Calculated properties

Formula & Case & Functional & Remark & Reaction enthalpy at 298 K [kJ/mol] \\
\hline
homogeneous gas reaction in which SiCl$_4$ and Al(CH$_3$)$_3$ swap ligands to yield SiCl$_3$CH$_3$ and Al(CH$_3$)$_2$Cl & - & PW6B95-D3(BJ)//ωB97X-D3(BJ) & not checked against measurements & -104.0 \\
the gas-phase reaction Si(CH3)3(N(CH3)2) → Si(CH3)3(N(CH2)(CH3)) + H & - & r2SCAN-D4//PBE0-D3(BJ) & not checked against measurements & 358.7 \\
gas-phase reaction Al(CH3CH(CH3)O)(CH3)2 + SiF(OH)(OSiH3)2 → Al(OSiF(OSiH3)2)(CH3CH(CH3)O)(CH3) + CH4 & second reactant: a molecular model of a silanol beside a fluoride; surface modeled: silica & PW6B95-D3(BJ)//ωB97X-D3(BJ) & not checked against measurements; the new group bends back onto the metal, which a surface may not allow & -190.4 \\
gas-phase reaction MoOF4 + Si(OH)3(Si(OH)3) → MoO(Si(OH)3)F3 + SiF(OH)3 & second reactant: a molecular model of an oxygen vacancy, which is an Si-Si bond; surface modeled: silica & PBE0-D3(BJ)//ωB97X-D3(BJ) & not checked against measurements & -78.8 \\
the gas-phase abstraction SiH2Cl2 + NH2 → SiHCl2 + NH3 & - & PBE0-D3(BJ)//ωB97X-D3(BJ) & - & -71.3 \\
the gas-phase insertion VOCl3 + SiH2 → VO(SiH2Cl)Cl2 & - & PW6B95-D3(BJ)//ωB97X-D3(BJ) & the same calculation in ωB97M-V missed its lab check on transition metals' reaction enthalpies; a species has a lower, rearranged form & -222.2 \\
gas-phase reaction CH3C(O)OH + cyclo[NHSiH2NHSiH2] → CH3C(O)OSiH2NHSiH2NH2 & second reactant: a molecular model of a silazane ring of two Si; surface modeled: silicon nitride & r2SCAN-D4//ωB97X-D3(BJ) & not checked against measurements; a structure keeps a stray imaginary mode & -141.8 \\
gas-phase reaction Ir(hfac)(C2H4)2 + NH3 → Ir(NH2)(C2H4)2 + Hhfac & hfac: hexafluoroacetylacetonato & r2SCAN-D4//PBE0-D3(BJ) & not checked against measurements & 178.0 \\